olivine-type SnMg₂Se₄ was studied in DFT-r2SCAN, where its static dielectric constant ε_0 equals 11.4. tetragonal SnZnK₂Se₄ (I4̄2m, No. 121) was studied in DFT-r2SCAN, where its static dielectric constant ε_0 equals 9.0. Within r2SCAN+rVV10, Y2AsO4(N3) (P-1) is found to have a static dielectric constant ε_0 of 10.1. Within DFT-r2SCAN, monoclinic Sc₂PbBr₆Cl₂ (P2, No. 3) is found to have a static dielectric constant ε_0 of 12.7.